{"formula": "substitutional Mg at a site 3.0 Å below the Mo(100) surface", "xc": "r2SCAN+rVV10 on rescaled rev-vdW-DF2 geometries", "remark": "the same calculation in rev-vdW-DF2 missed its lab check on pure metals; reference state: run without spin, though it may be magnetic", "ΔE_seg (this site minus the equivalent site at 4.6 Å depth) [eV]": -0.58}
{"formula": "4H-silicon carbide", "case": "C(i)–Al(Si) complex, 4H polytype, charge 0, Cs symmetry, local vibrational mode: the 2nd highest of 2, in a phonon gap", "xc": "PBEsol at r2SCAN's lattice", "remark": "its lab check passed, but had no case like this", "wave number within the harmonic approximation [cm⁻¹]": 703}
{"formula": "monoclinic HfO2", "sg": "P21/c", "case": "Ti on Hf's site next to interstitial O, charge +2, atom: Hf with 8 O at 2.06 to 2.70 Å, 2.7 Å from the defect", "xc": "DFT-r2SCAN", "net Bader charge on Hf in the ground state [e]": 2.67, "Bader charge difference Δq of Hf (defective minus pristine crystal) [e]": 0.02}
{"formula": "AlN(0001) with OH (θ = 3/4) and H2O (θ = 1/4) coadsorbed on separate top-layer Al atoms", "case": "Cl atom (in Cl3Hf; bonded to Hf; accepting an H bond from O; one of 3 alike) of reacted HfCl4 (split into Cl3Hf (on O) and Cl (with no bond to the surface)), adsorbed at an areal density of 1.00/nm²", "xc": "r2SCAN on r2SCAN+rVV10 geometries", "remark": "the slab has an unscreened polarization field; the surface is metastable, as it has a lower form; other products may be lower", "net Bader charge of the chlorine atom in the ground state [e]": -0.64, "Bader atomic charge q(Cl) in the core-hole final state, hole charge counted [e]": 0.08, "Bader electrons gained by the adsorbate upon core-hole creation (overestimates the charge transfer)": 0.19, "range of initial-state Cl 2p3/2 core-level shifts among like atoms (max − min) [eV]": 0.05}
{"formula": "oxidation of the Ge–Si bond in SiGe (modeled by the cluster Ge(SiH3)(OH)2-SiH3) by H2O2 combined with HCl in aqueous solution", "case": "3 extra waters included explicitly, relative to the preassociated etchant at 1 M, multistep oxidation path", "xc": "r2SCAN-D4/SMD//B3LYP-D4", "remark": "this method missed its lab check; ωB97M-V's barriers for Ge and SiGe are far above those from measured etch rates", "maximum Gibbs energy rise from the reactants or any minimum to a later transition state at 25 °C [kJ mol⁻¹]": 76.7, "base-10 logarithm of the per-bond Eyring rate in s⁻¹ at 25 °C and a pre-associated etchant concentration of 1 mol L⁻¹": -0.6}
{"formula": "amorphous indium gallium zinc oxide with an atomic ratio of In:Ga:Zn = 2:1:1", "case": "O atom (neighbours Zn at 1.89 Å (which has 4 O), Zn at 1.96 Å (4 O), In at 2.09 Å (5 O), Zn at 2.19 Å (5 O); 2.5 Å from the defect) at an O vacancy (charge +2; the missing O was bonded to 3 In and 1 Zn; nearest metals In at 2.1 Å, In at 2.4 Å, Zn at 2.5 Å, In at 2.8 Å and Zn at 3.1 Å), 1 eV broadening, energies calibrated against the measured ZnO peak", "xc": "r2SCAN with a full core hole", "remark": "not checked against measurements; a learned potential made the glass; includes a lasting rearrangement of the glass", "O K-edge σ_abs at peak 1 of 5 [Mb]": 0.98, "O K-edge XAS peak cross-section (peak 2 of 5) [Mb]": 0.89, "σ_peak (O K-edge XAS, peak 3 of 5) [Mb]": 0.48, "σ_peak (O K-edge, peak 4 of 5) [Mb]": 0.45, "σ_peak (O K-edge, peak 5 of 5) [Mb]": 0.46}
{"formula": "a-SiO2 with an OH site density of 4.1 sites/nm²", "case": "reaction imidazole → N2C3H3* + H* (by N-H scission, opening one of the surface's Si-O bonds), slab cell with a surface area of 1.45 nm²", "xc": "optB88-vdW//r2SCAN+rVV10", "remark": "not checked against measurements; one patch of a glass that a learned potential made; the slab has a lower form", "reaction energy from the separated reactants to the adsorbed products [eV]": -0.21}
{"formula": "zinc-blende indium phosphide", "case": "Pb(In) center", "xc": "r2SCAN+rVV10", "no. of unpaired e⁻ (charge +1)": 0.0, "no. of unpaired e⁻ (charge 0)": 1}